[r2SCAN meta-GGA] tetragonal InNi6V (space group P4/mmm, no. 123), neutral N_i center, supercell of 32 atoms: density of electronic states g(E) within roughly 0.4 eV on either side of the Fermi level = 0.688 states/eV per atom
[HSE06 hybrid DFT] cubic AuInScZn (space group F-43m, no. 216), Ga_Zn center, 1/8 substitution: density of electronic states g(E) within roughly 0.4 eV on either side of the Fermi level = 0.297 states/eV per atom
[GGA-PBEsol] orthorhombic C2Hf3N2Ta (space group Cmmm, no. 65), neutral V_Hf center (next to 2 C and 4 N), supercell of 32 atoms: density of electronic states g(E) within roughly 0.4 eV on either side of the Fermi level = 0.229 states/eV per atom
[HSE06 hybrid DFT] trigonal Ag2Au7 (space group P-31m, no. 162), neutral V_Ag center, supercell of 27 atoms (remark: doubtful): density of electronic states g(E) within roughly 0.4 eV on either side of the Fermi level = 0.296 states/eV per atom
[r2SCAN meta-GGA] Mg4IrZn (space group I4/m), Ag substituting for Ir, 1 in 10: density of electronic states g(E) within roughly 0.4 eV on either side of the Fermi level = 0.394 states/eV per atom
[r2SCAN+SOC] rhombohedral BaCu2In (space group R-3m, no. 166), Sn_In center, 1/8 substitution: density of electronic states g(E) within roughly 0.4 eV on either side of the Fermi level = 0.481 states/eV per atom
[HSE06 hybrid DFT] alpha-Ti (space group P63/mmc, no. 194), Ni_Ti center, 1/36 substitution: density of electronic states g(E) within roughly 0.4 eV on either side of the Fermi level = 0.697 states/eV per atom
[SOGGA11] NiAs-type ScTe, W_Sc center, with 12.5% tungsten: density of electronic states g(E) within roughly 0.4 eV on either side of the Fermi level = 0.716 states/eV per atom
[r2SCAN+SOC] orthorhombic LaPPd2Sb (space group Cmme, no. 67), Cu_Pd center (5-fold site), 1/12 substitution: density of electronic states g(E) within roughly 0.4 eV on either side of the Fermi level = 0.385 states/eV per atom
[TASK] orthorhombic Al3FeSi2 (space group Pbcn, no. 60), As_Si center, 1/8 substitution: density of electronic states g(E) within roughly 0.4 eV on either side of the Fermi level = 0.214 states/eV per atom
[r2SCAN+D3(BJ)] Pt4Se5STe2 (space group P1): density of electronic states g(E) within roughly 0.4 eV on either side of the Fermi level = 0.255 states/eV per atom, mixing enthalpy with respect to Cm Pt2Se3Te and Cm Pt2S3Te = 5.697 meV/atom
[HSE12s] orthorhombic Co5NbRuW (space group Pmm2, no. 25), neutral V_Nb center, supercell of 32 atoms: density of electronic states g(E) within roughly 0.4 eV on either side of the Fermi level = 0.372 states/eV per atom